compound	symmetry	case	theory	result
Lu3ThV4O12	Pm	neutral O vacancy	r2SCAN	vacancy-induced change in total magnetic moment 0.19 μB
CdZnBe3S5	P21	-	HSEsol	theoretical VBM–CBM gap 4.4 eV
GaAlTe2	P63mc	-	optB86b-vdW	V/N 31 Å³/atom
Mo11N16	R-3m	-	r2SCAN	V/N 10 Å³/atom